Calculated properties

an O vacancy with added Se near the interface of amorphous Al2O3 on amorphous InGaZnO4, 0.2 Å into the amorphous InGaZnO4 from interface 1 / hybrid DFT (HSE06) (remark: one site in one model; shallow levels aren't counted; the passivant doesn't stay bonded at the defect; includes a wider rearrangement of the stack; a more oxidized form may be more stable; its depth differs with its charge) / stable charge with the Fermi level at the VBM of amorphous InGaZnO4: 6 e / stable charge with the Fermi level at the CBM of amorphous InGaZnO4: 0.00 e
an O vacancy with added N near the interface of amorphous SiO2 on amorphous InGaZnO4, 5.6 Å into the amorphous SiO2 from interface 1 / TASK (remark: one site in one model; shallow levels aren't counted; includes a wider rearrangement of the stack; a charge that is stable in HSE06 wasn't tried in r2SCAN) / stable charge with the Fermi level at the VBM of amorphous InGaZnO4: 3 e / stable charge with the Fermi level at the CBM of amorphous InGaZnO4: -1 e
O vacancy with added H near the amorphous HfO2/amorphous InGaZnO4 interface, depth in a-InGaZnO4 = 6.3 Å, relative to interface 1 / TASK (remark: one site in one model; shallow levels aren't counted; the passivant doesn't stay bonded at the defect; includes a wider rearrangement of the stack; its depth differs with its charge) / stable charge with the Fermi level at the VBM of amorphous InGaZnO4: 3 e / stable charge with the Fermi level at the CBM of amorphous InGaZnO4: 1 e